{"formula": "TiN", "sg": "No. 189", "xc": "TPSS", "DOS within ~0.2 eV of EF [states/eV per atom]": 0.875}
{"formula": "TiCuAl", "sg": "Immm", "xc": "r2SCAN", "DOS within ~0.2 eV of EF [states/eV per atom]": 0.894, "free-carrier plasma energy averaged over all directions [eV]": 4.028, "direction-averaged ρλ [10⁻¹⁶ Ω m²]": 10.19}
{"formula": "CaCuO2", "sg": "P4/mmm", "case": "-1.6% biaxial strain in the (110) plane", "xc": "MS2", "DOS within ~0.2 eV of EF [states/eV per atom]": 0.171, "Fermi-surface average of vF [10⁵ m/s]": 6.869, "strain energy per atom [meV per atom]": 5.330, "average in-plane normal stress (+ tensile, − compressive) [GPa]": -4.773}
{"formula": "NbVN", "sg": "No. 129", "xc": "HSE06", "DOS within ~0.2 eV of EF [states/eV per atom]": 0.305, "G_Hill [GPa]": 159.4, "VRH Young's modulus [GPa]": 405.8, "elastic stiffness c11 [GPa]": 526.5, "elastic stiffness c12 [GPa]": 218.7, "elastic stiffness c13 [GPa]": 178.2}
{"formula": "RuCu2Ag", "sg": "P3m1", "xc": "r2SCAN", "DOS within ~0.2 eV of EF [states/eV per atom]": 0.751, "Fermi-surface average of vF [10⁵ m/s]": 4.476}
{"formula": "Ti4Al3", "sg": "No. 139", "case": "same cell size and shape as V4Al3", "xc": "r2SCAN", "DOS within ~0.2 eV of EF [states/eV per atom]": 1.069}
{"formula": "ScTiAu2", "sg": "P4/mmm", "xc": "v2-sregTM", "DOS within ~0.2 eV of EF [states/eV per atom]": 0.800, "Fermi-surface average of vF [10⁵ m/s]": 3.943, "spin polarization P close to the Fermi level [%]": 18.89, "largest on-site spin moment [μB]": 0.859}
{"formula": "MgTi2Zr", "sg": "No. 99", "xc": "LDA", "DOS within ~0.2 eV of EF [states/eV per atom]": 0.863}
{"formula": "W", "sg": "Pm-3n", "case": "+1% uniaxial strain along [110], other dimensions held", "xc": "PBEsol", "DOS within ~0.2 eV of EF [states/eV per atom]": 0.311, "strain energy per atom [meV per atom]": 2.440, "uniaxial normal stress (compression negative) [GPa]": 4.859}
{"formula": "SrCu2GeP", "sg": "I4mm", "case": "on the lattice of SrPd2GeP", "xc": "LDA", "DOS within ~0.2 eV of EF [states/eV per atom]": 0.277}
{"formula": "SrTl2Sb2", "sg": "No. 166", "xc": "LDA (VWN)", "DOS within ~0.2 eV of EF [states/eV per atom]": 0.171}
{"formula": "AuSi", "sg": "No. 71", "case": "same cell size and shape as CuSi", "xc": "HSEsol", "DOS within ~0.2 eV of EF [states/eV per atom]": 0.150}
{"formula": "Fe3Rh", "sg": "No. 221", "xc": "r2SCAN", "remark": "not the ground state", "DOS within ~0.2 eV of EF [states/eV per atom]": 0.956, "Fermi-surface average of vF [10⁵ m/s]": 2.990, "spin polarization P close to the Fermi level [%]": -66.51, "largest on-site spin moment [μB]": 3.147}
{"formula": "ZrIrAuIn", "sg": "F-43m", "xc": "LDA", "DOS within ~0.2 eV of EF [states/eV per atom]": 0.637, "Fermi-surface average of vF [10⁵ m/s]": 4.721}
{"formula": "TiMoC", "sg": "No. 8", "xc": "r2SCAN", "DOS within ~0.2 eV of EF [states/eV per atom]": 0.436}
{"formula": "TiPt4Al", "sg": "No. 65", "xc": "WC", "DOS within ~0.2 eV of EF [states/eV per atom]": 0.437}